First-principles data

(100) triclinic Cs4B9S9 surface in P-1, #2, Cs3S termination above S, from the bulk band edges; hybrid DFT (HSE06); E_vac − E_CBM: 0.93 eV
orthorhombic PbGaO(BO3) in Pnma, #62, (001) surface, O termination above Pb, B, 2 O, O and 2 Ga; DFT (r2SCAN); energy of filled surface states above the top of the valence band: 1.68 eV; isotropic part of the surface stress tensor (positive for tension): -0.1 N/m
orthorhombic CaGa2S4 in Fddd, #70, Ga-on-Ca antisite defect, on the 8a site, fractional coordinates 0.12, 0.12, 0.12; DD-RSH-CAM; E(+/0) - E_VBM: 1.87 eV; E_CBM - E(+/0): 2.82 eV; E(0/-) - E_VBM: 1.92 eV; E_CBM - E(0/-): 2.77 eV
IrRhP in Fm-3m, #225, disordered solid solution; DFT (r2SCAN); mean Ir–P NN distance: 2.39 angstrom; mean Rh–P NN distance: 2.40 angstrom